Computed values

initially bare rutile GeO2(110), after replacing 5.6 O per nm² by 2 F each, reaction O(surface) + F2(g) → 2 F(surface) + 1/2 O2(g), 1.07 nm² cell
functional: rev-vdW-DF2//r²SCAN+rVV10
remark: not checked against measurements; sensitive to the slab's thickness
mean reaction energy (from zero up to this coverage): -3.94 eV

tungstenite (tungsten disulfide) (P6_3/mmc), C at the S position adjacent to C at the S position (C_S–C_S), 2H polytype, at the measured lattice, charge -2, D3h symmetry, local vibrational mode: the 5th highest of 5, mostly of atoms other than the defect's C and C, in a phonon gap
functional: r²SCAN
remark: its lab check passed, but had no case like this
harmonic wavenumber: 195 cm-1
harmonic wavenumber (¹³C in place of ¹²C at both of the defect's C): 195 cm-1

bare Ti(0001), C atom (in C2H3O; bonded to 3 H and C) of reacted acetic acid (split into C2H3O (on Ti) and OH (on Ti)), coverage 0.84 per nm²
functional: PBEsol ΔSCF on r²SCAN+rVV10 geometries
remark: not checked against measurements; other products may be lower
core-level C 1s binding-energy shift (relative to C bonded to 3 H and C in gaseous AcOH, after adding the adsorbate-free surface's work function): -2.04 eV

a-InGaO (In:Ga = 1:1), In atom (bonded to 6 O; 2.64 Å from the defect) at an O vacancy holding two H (charge +2; as one H on metal and a hydroxyl; the missing O was bonded to 2 In and 1 Ga; nearest metals Ga at 1.8 Å, In at 2.3 Å, In at 2.9 Å, In at 3.7 Å and Ga at 3.7 Å)
functional: r²SCAN
remark: not checked against measurements; a learned potential made the glass; without the cell's charged background, about 0.2 eV higher per unit of positive charge; with the core hole its sign may differ
initial-state In 1s binding-energy shift (relative to its element's mean in the defect-free film): 0.26 eV
initial-state In 1s binding-energy shift (relative to the same atom without the defect): 0.13 eV